| Crystal | Symmetry | Functional | Formation energy referenced to the P4/nbm phases of SrCaSe₄ and SrCaS₄ [meV per atom] |
|---|---|---|---|
| SrCaSe₃S | No. 39 | HSE06 | 13.67 |